Calculated properties

amorphous 2:3:1 indium-gallium-zinc oxide, O atom (of a hydroxyl; neighbours Ga at 1.91 Å (which has 4 O), Ga at 1.98 Å (5 O), In at 2.50 Å (6 O); H at 0.983 Å; 0.98 Å from the defect) at interstitial H (charge +1; as a hydroxyl; nearest metals Ga at 2.4 Å, Ga at 2.5 Å, Ga at 2.8 Å, Ga at 2.8 Å and In at 3.2 Å) by r²SCAN with a full core hole (remark: such values missed their lab check; a learned potential made the glass) => O K-edge onset energy relative to that of the same atom in the defect-free cell 2.47 eV, O K-edge absorption centroid shift relative to the same atom without the defect 1.11 eV